First-principles data

We ran r2SCAN+rVV10 on the reaction N-H* + N-Si(NH2)3* → (N)2Si(NH2)2* + NH3 (condensation; following N-H* + SiCl4 → N-SiCl3* + HCl and then N-SiCl3* + NH3 → N-SiCl2(NH2)* + HCl and then N-SiCl2(NH2)* + NH3 → N-SiCl(NH2)2* + HCl and then N-SiCl(NH2)2* + NH3 → N-Si(NH2)3* + HCl; the grafted Si is bonded to one NH of the surface) on β-Si₃N₄(0001) surface with 6.0 NH₂/nm² and 6.0 NH/nm² (in-plane supercell area of 1.50 nm²) (remark: not checked against measurements; includes a rearrangement after desorption; the by-product is still bonded) and found that its E_des of the gas-phase product is -1.14 eV.
When the etch step (*O)SiF3 + CHF3(g) → *OCHF2 + SiF4(g) (CHF3 breaking the last Si-O back bond; once the site has reacted with 2 HF) on a-SiO₂ surface with OH coverage of 4.1 nm⁻² (Si center with bond distances of 1.56, 1.57 and 1.57 Å to F and 1.60 Å to O before reaction, 1.60 Å bond cleaved, 1.45 nm² simulation cell) is calculated with HSE06-D3(BJ)//r2SCAN+rVV10 (remark: not checked against measurements; a better way to the gas may need less; one patch of a glass that a learned potential made; one site of one small amorphous model; the surface is metastable, as it has a lower form), the desorption energy E_des of the volatile product is 0.28 eV.